1. CH$_{3}$NC(CH$_{3}$)(O)O(a) → CH$_{3}$C(O)O(a) + CH$_{3}$N(a) on the copper (111) surface: harmonic transition-state theory on optB88-vdW//rev-vdW-DF2 (remark: the same calculation in rev-vdW-DF2 missed its lab check on barriers) lg(k$_{fwd}$/s⁻¹) at 200 °C 9.4, lg(k$_{fwd}$/s⁻¹) at 300 °C 10.1, lg(k$_{fwd}$/s⁻¹) at 400 °C 10.6, log10 of the reverse reaction rate per site in s⁻¹ at unit coverages and 300 °C -3.1
2. gaseous PbI3, name: lead triiodide: ωB97X-D3(BJ) lead–iodine distance (centre to ligand) 2.731 Å, smallest angle between two Pb–I bonds at the same Pb atom 109 deg, widest angle at lead between two Pb–I bonds 110 deg
3. InGaZnO$_{4}$ (IGZO) in #10, N-W pair (NO–WIn), Ga and Zn in ordered rows, defect charge +2, In site: In–O 2.17–2.23 Å (×6), and O site: O–Ga 1.94 Å (×1), O–In 2.21–2.23 Å (×3): r²SCAN (remark: such values missed their lab check, which had only other elements) initial-state In 3d core-level shift (CLS) in binding energy vs. pristine bulk, mean over 2 atoms 2.7 Å from the defect centre 1.00 eV, initial-state chemical shift of the gallium 2p binding energy for one atom 2.7 Å from the centre of the defect, referenced to the perfect lattice 0.64 eV, initial-state In 3d core-level shift (CLS) in binding energy vs. pristine bulk, mean over 2 atoms 3.5 Å from the defect centre 0.98 eV
4. tetragonal P42/nmc ZrO$_{2}$ with Be substituting 3.12% of the cation sites and charge-compensating vacancies on 1.56% of the O sites, Zr$_{31}$BeO$_{63}$ SQS supercell, one configuration, matched to the polar phase's (001) plane at +2% biaxial strain, own lowest-energy orientation: LDA (remark: not checked against measurements; the tetragonal cell is distorted, and is tetragonal only on average) pseudocubic lattice parameter, shortest axis 5.003 Å, pseudocubic lattice parameter b$_{pc}$, with a$_{pc}$ ≤ b$_{pc}$ ≤ c$_{pc}$ 5.135 Å, length of the longest pseudocubic cell edge 5.312 Å
5. vacancy-compensated Bi-doped Pca2₁ ZrO$_{2}$, Bi on 6.25% of cation sites and vacancies on 1.56% of O sites, cell and ions relaxed to zero stress, single Zr$_{30}$Bi$_{2}$O$_{63}$ SQS cell, single-domain state, 1 along the long axis, 3 along P measured from the fluorite phase: LDA (remark: not checked against measurements) elastic constant C$_{11}$ 368 GPa, elastic constant C$_{22}$ 360 GPa, elastic constant C$_{33}$ 351 GPa, elastic constant C$_{23}$ 126 GPa, elastic constant C$_{13}$ 121 GPa, elastic constant C$_{12}$ 152 GPa
6. Ru$_{2}$Si in #62, isolated 0.99 nm thick (001) slab, 16 atomic layers thick, Si surface and Ru subsurface layers on each side, 0.24 Å apart before relaxation: PBEsol on rescaled r²SCAN geometries N(E$_{F}$) 0.800 states/(eV atom)
7. uncovered (111) face of CoSi$_{2}$ with a terminal silicon–cobalt–silicon trilayer, C atom (bonded to 3 H and N; one of 6 alike) of intact adsorbed SiH(NMe2)3, adsorbed at an areal density of 0.91/nm²: RPBE ΔSCF on r²SCAN+rVV10 geometries (remark: not checked against measurements; at best metastable, as a reacted form is lower; the hole is probably overscreened in this small cell) C 1s core-level shift relative to C bonded to 3 H and N in gas-phase SiH(NMe2)3, with the work function of the adsorbate-free surface added 0.13 eV
8. ALD surface step CH$_{3}$CH$_{2}$OH* + Cl* → CH$_{3}$CH$_{2}$O* + HCl* on Rh(111) with 6.0 nm⁻² of preadsorbed Cl, in-plane cell area 1.01 nm²: rev-vdW-DF2 stretched O-H bond length in the TS geometry (bond breaking) 1.54 Å, forming H-Cl bond distance at the TS 1.37 Å, ν$_{imag}$ of the transition state (magnitude, slab frozen) 73 1/cm, net Bader charge of the adsorbate at the transition state -0.44 e, zero-point energy correction to the forward activation energy -0.12 eV
9. e + GeF(NH$_{2}$)$_{2}$ → NH$_{2}$ + GeF(NH$_{2}$)+ + 2e (dissociative ionization, gas phase): CCSD(T)//ωB97X-D3(BJ) (remark: not checked against measurements) minimum energy thermochemically required for the reaction at 0 K 11.09 eV
10. silicon vacancy (V_Si) in the vicinity of the Si(001)-Si$_{4}$O$_{5}$N$_{2}$ interface, 8.9 Å into the Si from interface 2, at a site bonded to 4 Si: TASK (remark: one site in one model; a nearby site is lower; a lower state of another sort isn't counted; the defect moves or rebonds away from this site; a broken-symmetry spin state; the same calculation in HSE06 missed its lab check) defect effective U parameter centered on charge state -1 0.28 eV
11. α-quartz silica, Si interstitial (Si$_{i}$), spin magnetic moments of 0 and 1 μB in charge states +4 and +3, respectively, metastable in charge state +4: HSE06 (remark: one charge is never the lowest (negative U); an unsure charge correction; other motions may carry the capture; the carrier moves to other atoms on the way, and a lower barrier may exist; one vibration describes it poorly; such barriers missed their lab check, and real ones can be far lower) nonradiative electron capture barrier in the Marcus approximation, charge state +4 before capture 1.17 eV
12. the reaction Ti(N(CH3)2)2(Cp)* → Ti(N(CH3)2)(Cp)* + N(CH3)2* on Si-terminated C49-TiSi2(021) (axes a < c < b): RPBE//rev-vdW-DF2 (remark: this method puts whole depositions too far uphill) surface reaction energy ΔE, each adsorbate in its own cell -0.87 eV